First-principles data

amorphous Fe69Ta16C10B5 was studied in r2SCAN meta-GGA (remark: a learned potential made the glass), where its material density equals 9.65 g/cm³.
Zr–Cu glass (67 at.% Zr and 33 at.% Cu) was studied in r2SCAN meta-GGA (remark: a learned potential made the glass), where its material density equals 7.029 g/cm³, its CN_avg equals 12.23, its average nearest-neighbor bond length equals 3.016 Å and its energy of formation equals -0.004 eV atom⁻¹.
Within r²SCAN+rVV10, amorphous Zr45Ta37Ti18 oxide (remark: a learned potential made the glass) is found to have a material density of 6.181 g/cm³, an E of 106.970 GPa, a mean cation coordination number of 5.984, an average nearest-neighbor bond length of 2.039 Å and an energy of formation of -3.334 eV atom⁻¹.
Within r²SCAN+rVV10, amorphous As46Ge20Se34 (remark: a learned potential made the glass) is found to have a material density of 4.59 g/cm³.
Within r2SCAN meta-GGA, amorphous Fe66B13Co11Mo10 (remark: a learned potential made the glass) is found to have a material density of 7.92 g/cm³.
amorphous W74N21Al5 was studied in r2SCAN meta-GGA (remark: a learned potential made the glass), where its material density equals 16.2 g/cm³.
Fe–Sc–B glass (59 at.% Fe, 12 at.% Sc and 29 at.% B) was studied in r2SCAN meta-GGA (remark: a learned potential made the glass), where its material density equals 6.20 g/cm³.
Within r2SCAN meta-GGA, amorphous Zr57Ir26Ta17 (remark: a learned potential made the glass) is found to have a material density of 11.0 g/cm³.
Fe–Ta–P glass (64 at.% Fe, 16 at.% Ta and 20 at.% P) was studied in r2SCAN meta-GGA (remark: a learned potential made the glass), where its material density equals 9.24 g/cm³.
Within r2SCAN meta-GGA, amorphous W66Co34 (remark: a learned potential made the glass) is found to have a material density of 16.421 g/cm³, a CN_avg of 12.63, an average nearest-neighbor bond length of 2.741 Å and an energy of formation of 0.336 eV atom⁻¹.
(Zr₀.₉₄Hf₀.₀₆)O₂ glass was studied in r²SCAN+rVV10 (remark: a learned potential made the glass), where its material density equals 5.76 g/cm³.
hafnium lanthanum oxide glass (La/(Hf+La) = 0.43) was studied in r²SCAN+rVV10 (remark: a learned potential made the glass), where its material density equals 7.98 g/cm³.